Computed values

TaC (Fm-3m), P trapped at a vacancy of Ta, P next to 3 C | r2SCAN | QTAIM atomic charge q(P): 1.52 e | phosphorus atomic volume V from Bader partitioning: 8.8 Å³